Simulation summary

Ga2InPd8 (Immm, No. 71), point defect Ni_Pd (next to 2 Ga, 2 In and 7 Pd), 1/24 substitution
functional: PBEsol
ΔE_sub: 0.72 eV

W2B (I4/mcm, No. 140), point defect Re_W, 1/16 substitution
functional: HSE06
DOS near E_F (about ±0.4 eV): 0.413 states/eV per atom

Sc2Se3 (001) surface (Fddd, No. 70), film thickness 17.1 Å
functional: PBEsol
computed direct gap E_g,dir: 0.737 eV
experimental value: bulk Sc2Se3 (Fddd): band gap = 2.13 eV

V2CaO5 (Pmmn, No. 59)
functional: SOGGA
highest spin magnetic moment among all atomic sites: 0.898 μ_B

GaAlBi2 (R3m), (11-20) surface, 4.5 Å film
functional: HSE06
electron affinity χ: 3.49 eV

Ni3Ti-type Pt3Ti, point defect La_Ti (site 2 of 2), 1/8 substitution
functional: PBEsol
ΔE_sub: 1.03 eV

Ni5CoRh4 (100) surface (C2/m, No. 12), film thickness 12.8 Å
functional: PBEsol
net magnetization: 0.75 μB/atom

Sn5S2Se8 (C2/m), sheet, 2 layers
functional: r2SCAN+D3(BJ)
electron affinity χ: 5.26 eV

Sn3BaO4 (P-62c, No. 190), point defect Bi_Sn, 1/12 substitution
functional: r2SCAN+rVV10
M_tot per cell: 1 μ_B
highest spin magnetic moment among all atomic sites: 0.105 μ_B

NaCl-type SrS (110) surface, film thickness 10.6 Å
functional: vdW-DF
electron affinity χ: 1.70 eV

IrFeHf2 (Fm-3m, No. 225), point defect Co_Fe, 1/8 substitution
functional: PBEsol
ΔE_sub: -0.04 eV

HfGeO4 (100) surface (P-42_1m, No. 113), film thickness 9.2 Å
functional: HSE06
VBM depth below vacuum: 8.47 eV

AuAg4 (R-3m), (10-11) surface, 9.9 Å film
functional: HSE12s
computed band gap E_g: 0.00 eV

Pb7Se2Te5 (P-1, No. 2), point defect Sn_Pb (site 1 of 4), 1/14 substitution
functional: HSE06
remark: doubtful: it includes the strain energy of another functional's geometry
ΔE_sub: 0.43 eV

TiSr2O3F2 (100) surface (P4/nmm, No. 129), film thickness 3.8 Å
functional: PBEsol
computed direct gap E_g,dir: 4.005 eV

Fe2P2O7 (C2/m, No. 12), neutral point defect V_O (site 3 of 3), simulation box of 33 atoms
functional: r²SCAN
M_tot per cell: 24 μ_B
highest spin magnetic moment among all atomic sites: 3.611 μ_B

Y6Ge2Se3S (P-1, No. 2), neutral point defect V_Y (next to 1 Ge, 2 S and 3 Se), vs. pure elements, 36 atoms/cell
functional: OFR2
remark: doubtful: it includes the strain energy of another functional's geometry
energy of formation: 2.25 eV

CsO4Br (I41/amd), (001) surface, 18.5 Å film
functional: HSE12s
remark: doubtful: it includes the strain energy of another functional's geometry
surface formation energy: 0.08 J/m2

AlIn2 (C2/c, No. 15)
functional: PBEsol
cell volume per atom: 23.0 Å3/atom

rock-salt CrN (Fm-3m), (001) surface, 4.1 Å film
functional: r²SCAN
remark: not the ground state; doubtful
electron work function: 3.63 eV

Li2O (Pnma), (001) surface, 11.7 Å film
functional: HSE06
electron affinity χ: 0.84 eV

Ta5RhPt4 (P4/mmm), (101) surface, 11.1 Å film
functional: BLYP
electron work function: 4.27 eV

In8PAs7 (Cm, No. 8), point defect Sb_As (site 4 of 7), 1/21 substitution
functional: N12
remark: doubtful: it includes the strain energy of another functional's geometry
ΔE_sub: 0.40 eV

Sc3YMg3 (0001) surface (P6_3/m, No. 176), film thickness 13.1 Å
functional: r²SCAN
DOS near E_F (about ±0.2 eV): 1.595 states/eV per atom

Sc2CrReCSi2 (P1)
functional: HSEsol
computed band gap E_g: 0.00 eV

Ga4Ba9 (001) surface (I4/m, No. 87), film thickness 8.4 Å
functional: HSE06
remark: doubtful: it includes the strain energy of another functional's geometry
surface formation energy: 0.36 J/m2

chalcopyrite SnCdP2, point defect Ca_Cd, 1/8 substitution
functional: HSE06
remark: doubtful: it includes the strain energy of another functional's geometry
ΔE_sub: -1.14 eV

Al16Rh7Ti6 (Fm-3m, No. 225), point defect Hf_Ti, 1/6 substitution
functional: PBEsol
ΔE_sub: -0.27 eV

SnGe9Si2 (P-4m2, No. 115), neutral point defect V_Sn, vs. pure elements, 48 atoms/cell
functional: r²SCAN
remark: doubtful
energy of formation: 2.09 eV

NiAs-type MgTe (P63/mmc), Ge substituting for Te, 4.17% Ge
functional: r²SCAN
a-axis lattice constant: 4.184 Å
lattice parameter c: 6.909 Å
average nearest-neighbor distance at the 6-coordinate dopant site: 2.894 Å
relative change in mean atomic volume: -0.481 %

PtMg2SrSi (100) surface (I4mm, No. 107), film thickness 8.8 Å
functional: r²SCAN
surface formation energy: 1.07 J/m2

CoUGe (010) surface (Pnma, No. 62), film thickness 8.7 Å
functional: PBEsol
surface formation energy: 1.66 J/m2